DFT results

According to optB88-vdW//rev-vdW-DF2, loss of one H atom from adsorbed CH3CH(CH3)NCHCHNC(CH2)CH3 to the surface, forming CH3C(CH2)NCHCHNC(CH3)CH3* and H*, on Al-terminated NiAl(100) (remark: the same calculation in rev-vdW-DF2 missed its lab check) has a barrier height from the adsorbed reactant to the transition state of 0.58 eV and an ETS − E(gas-phase reactant) of -4.59 eV. According to PBEsol on HSE06 geometries, a Zn antisite on the Ga site complexed with W at the In position in indium gallium zinc oxide in P2/m, #10 (Ga/Zn row-ordered, q = 0, S = 1, In site, 6 O neighbours at mean 2.19 Å, approximately Cs symmetry) (remark: sensitive to the k-mesh) has a net spin magnetization summed over all Ga sites of 0.02 electrons, a net spin magnetization summed over all In sites of 0.14 electrons, a net spin magnetization summed over all O sites of 0.52 electrons, a net spin magnetization summed over all W sites of 1.30 electrons and a net spin magnetization summed over all Zn sites of 0.02 electrons. According to r2SCAN, GaN (P63mc) with Sn on 1.39% of the N sites (6.1×10²⁰ cm⁻³) (periodic array of neutral dopants, at the undoped r2SCAN lattice, no spin-orbit coupling) (remark: not checked against measurements; one dopant per cell can't show mixed charge states) has a free carriers per dopant in the host bands of 0.00. At the r2SCAN+rVV10 level, the etch step *Y + *OH + HCl(g) + H2O(g) → *Y-Cl + H2O(g) + H2O(g) (HCl turning OH into H2O, with H2O as the proton's relay) on hydroxylated bixbyite Y2O3(111), with 3.1 bridging OH per nm² (lateral cell area of 1.94 nm²) shows a length of the newly formed Y-Cl bond in the product of 2.95 Å.